Calculations on La on Zr's site next to interstitial H in monoclinic ZrO2 in P21/c (in its lowest form at each charge) with HSE06 (remark: it may have changed its form; not checked against measurements) yield a transition level above the valence band top at -2% biaxial strain in the (001) plane (0/-2) of 4.142 eV.